clean rutile SnO2 (110) surface, ordered monolayer of the carboxylic acid C13H23F3O2 (R-COOH → RCOO* + H*, R = 12,12,12-trifluorododecyl, H* on a surface anion), 4.66 × 10¹⁴ molecules/cm², 2 per cell | rev-vdW-DF2 (remark: this kind of calculation missed its lab check; sensitive to the slab's thickness; such changes were mostly too negative; not every molecule is bonded to the surface; protons moved, so the layer isn't quite the equation's product) | change in work function on coating (the step in the vacuum level, with no band bending): -0.35 eV
unmodified copper (100), ordered monolayer of the carboxylic acid C12H25NO2 (R-COOH → RCOO* + ½ H2, R = 11-aminoundecyl), 5.26 × 10¹⁴ molecules/cm², 2 per cell | optB88-vdW on rev-vdW-DF2 geometries (remark: this kind of calculation missed its lab check; such changes were mostly too negative; noisy by about 0.05 eV) | change in work function on coating: -1.72 eV
unfunctionalized ZrN(100), ordered monolayer of the amine C18H39N (R-NH2 → RNH2*, R = octadecyl), 3.18 × 10¹⁴ molecules/cm², 1 per cell | BEEF-vdW on rev-vdW-DF2 geometries (remark: this kind of calculation missed its lab check; such changes were mostly too negative; its size may be too small, as electrons can leak through the layer) | change in work function on coating: -0.81 eV
bare rutile GeO2(110), ordered monolayer of the carboxylic acid C13H26O2 (R-COOH → RCOO* + H*, R = dodecyl, H* on a surface anion), 3.74 molecules per nm², 2 per cell | r²SCAN+rVV10 on rev-vdW-DF2 geometries (remark: this kind of calculation missed its lab check; sensitive to the slab's thickness; such changes were mostly too negative) | change in work function on coating (the step in the vacuum level, with no band bending): -2.57 eV
bare W(110), ordered monolayer of the thiol C11H25NS (R-SH → RS* + ½ H2, R = 11-aminoundecyl), 4.72 molecules per nm², 1 per cell | r²SCAN+rVV10 on rev-vdW-DF2 geometries (remark: this kind of calculation missed its lab check; such changes were mostly too negative) | change in work function on coating: -3.18 eV
bare AlN(10-10), ordered monolayer of the thiol C6H5F9S (R-SH → RS* + H*, R = 1H,1H,2H,2H-perfluorohexyl, H* on a surface anion), 3.24 molecules per nm², 1 per cell | BEEF-vdW on rev-vdW-DF2 geometries (remark: this kind of calculation missed its lab check; such changes were mostly too negative) | change in work function on coating (the step in the vacuum level, with no band bending): 0.73 eV
unmodified tantalum (110), ordered monolayer of the sulfonic acid C6H6O3S (R-SO3H → RSO3* + ½ H2, R = phenyl), 4.35 × 10¹⁴ molecules/cm², 2 per cell | optB88-vdW on rev-vdW-DF2 geometries (remark: this kind of calculation missed its lab check; such changes were mostly too negative; noisy by about 0.05 eV; its size may be too small, as electrons may leak into the layer) | change in work function on coating: -3.04 eV
bare Au(111), ordered monolayer of the carboxylic acid C8H8O2 (R-COOH → RCOO* + ½ H2, R = benzyl), 3.92 molecules per nm², 2 per cell | BEEF-vdW on rev-vdW-DF2 geometries (remark: this kind of calculation missed its lab check; such changes were mostly too negative; without the herringbone reconstruction) | change in work function on coating: -0.40 eV